Simulation summary

Compound; Case; Theory; Remark; C_Q(¹⁷O) [MHz]
underdense amorphous InGaZnO₄ of density 5.24 g/cm³; O atom (bonded to 2 In and 1 Ga at 1.97 to 2.08 Å), quenched structure 6, no defects; HSE06 on r2SCAN geometries; "such values missed their lab check; a learned potential made the glass"; 5.10